At the rVV10 level, N substituting for S (site 1 of 3) in HfSnS3Se (P-1) (1 in 12) shows a ΔE$_{sub}$ of 2.92 eV.
According to r2SCAN meta-GGA, a Cd-for-Al substitution (Cd$_{\mathrm{Al}}$) (next to 4 As) in orthorhombic GaAl$_3$PAs$_3$ (Amm2) (1 in every 18 substituted) has a ΔE$_{sub}$ of 1.95 eV.
According to HSE06 hybrid DFT, a F-for-N substitution (F$_{\mathrm{N}}$) (site 1 of 3) in monoclinic Zr$_6$N$_5$ (C2/m) (1 in every 15 substituted) has a ΔE$_{sub}$ of 0.83 eV.
According to DFT-LDA, a Te-for-Se substitution (Te$_{\mathrm{Se}}$) in monoclinic Ag$_2$HgSnS$_2$Se$_2$ (C2) (1 in every 8 substituted) (remark: doubtful: it includes the strain energy of another functional's geometry) has a ΔE$_{sub}$ of 0.29 eV.